{"formula": "NaGaSe₂", "sg": "I4̄2d", "xc": "hybrid DFT (HSE06)", "calculated direct band gap [eV]": 2.81}
{"formula": "Ba₄Ga₃TcO₁₂", "sg": "Im3̄m", "xc": "DFT (r2SCAN)", "bulk modulus B [GPa]": 148}
{"formula": "Mg₃₂TeSe₂₅S₆", "sg": "P6̄m2", "xc": "a search for hops corrected in HSE06 (with a learned potential, which alone relaxed some or all structures)", "HSE06 migration energy for vacancy-mediated Mg diffusion along the most favorable pathway [eV]": 0.30}
{"formula": "Ti₅V₄C₆", "sg": "C2/m", "xc": "DFT (r2SCAN)", "E_form [eV per atom]": -0.8}
{"formula": "CsGdF4", "sg": "Pnma", "xc": "DFT (r2SCAN)", "remark": "the magnetic order is undecided", "net spin moment [Bohr magnetons per atom]": 1.2}
{"formula": "Ca₂Ni₁₄B", "sg": "P4₂/mnm", "xc": "DFT (r2SCAN)", "calculated band-gap energy [eV]": 0.0}
{"formula": "ordered LaGa₀.₅Al₀.₅O₃", "sg": "R3̄", "xc": "DFT (r2SCAN)", "net spin moment [Bohr magnetons per atom]": 0.0}
{"formula": "Nb3Mo2Ge3C", "sg": "P63/mcm", "xc": "DFT (r2SCAN)", "ρ [g/cm^3]": 8.80, "energy above the lowest-energy combination of other phases [meV per atom]": -4, "atomization energy per atom [eV per atom]": 5.98, "electronic DOS g(EF) [per eV per atom]": 0.58}
{"formula": "GaMo₇Si₁₅AsO₄₈", "sg": "P1", "xc": "r2SCAN+U", "bulk modulus B [GPa]": 113}
{"formula": "Ti₄Pt₂CN₂", "sg": "P3̄m1", "xc": "DFT (r2SCAN)", "net spin moment [Bohr magnetons per atom]": 0.0}
{"formula": "VNi12CuZn2", "sg": "P4/mmm", "xc": "DFT (r2SCAN)", "energy above the lowest-energy combination of other phases [meV per atom]": 26, "electronic DOS g(EF) [per eV per atom]": 0.70}
{"formula": "Ho₂Rh₁₂As₇(32̄1̄1)", "sg": "P3̄", "xc": "DFT (r2SCAN)", "workfunction [eV]": 4.5}
{"formula": "NaSrCaHf2TaO9", "sg": "Pnma", "xc": "hybrid DFT (HSE06)", "calculated direct band gap [eV]": 5.23, "ρ [g/cm^3]": 7.23, "energy above the lowest-energy combination of other phases [meV per atom]": 17}
{"formula": "KVO3", "sg": "Pbcm", "xc": "r2SCAN+U+rVV10", "E_form [eV per atom]": -2.4, "measured": "formation enthalpy -1170 kJ/mol (orthorhombic)"}
{"formula": "Au₃Zn(101)", "sg": "Cmce", "xc": "DFT (r2SCAN)", "workfunction [eV]": 4.9}
{"formula": "Co₂VF₆", "sg": "P4₂/mnm", "xc": "r2SCAN+U", "modulus of elasticity in shear [GPa]": 34, "elastic modulus (E) [GPa]": 92}